First-principles data

hybrid DFT (HSE06) predicts that Mn3CdGe2 (space group P6/mmm) has a density of states within about 0.4 eV of the Fermi level of 0.436 states/eV per atom, a spin polarisation near the Fermi level of -25.23 %, a shear modulus (Hill average) of 37.26 GPa, a Young's modulus (Hill average) of 91.25 GPa, an elastic constant C11 of 100.0 GPa and an elastic constant C12 of 17.70 GPa.
rVV10 gives Se on the Br site in WOBr2I2 (space group C2/m) (sublattice concentration 1/10) a density of states within about 0.4 eV of the Fermi level of 0.372 states/eV per atom.